According to r²SCAN, Ce3AlVS7 (P63) (at 600 K) has a frequency below which heat is carried (50%) of 38 cm-1 and a frequency below which heat is carried (90%) of 130 cm-1.